Computed values

1. C₁₄H₁₆N₂O₈Zn (space group P1̄): r2SCAN+SOC undoped conductivity over relaxation time (900 K) 3.8e-05 ×10¹⁸ per Ω m s
2. SrLaZn₃ (space group Cmcm): DFT (r2SCAN) magnetic moment 0.00 μB/atom
3. Cr₂Ni₉Al (space group P4/mmm): r2SCAN+SOC orbital moments (spins along c, Cr) 0.004 μB, orbital moments (spins along a, Cr) 0.003 μB
4. Y2MoO6 (space group C2/c), electrons: HSE06+SOC (remark: The electrons are so heavy that they may hop rather than move in bands, which the calculation assumes) highest power factor over relaxation time (900 K) 6.5 ×10¹⁰ W/(m K² s)